DFT results

crystal & space group & case & method & total energy per atom referenced to zero strain [meV atom⁻¹] & average of the two in-plane principal stresses (tension taken as positive) [GPa] \\
\hline
InAl$_3$As$_2$Sb$_2$ & R3m, No. 160 & -1.5% biaxial strain parallel to (0001) & PBEsol & 4.787 & -1.912 \\
CsKH$_2$S$_2$ & Pm, No. 6 & -1% biaxial strain parallel to (100) & optB88-vdW & 0.421 & -0.255 \\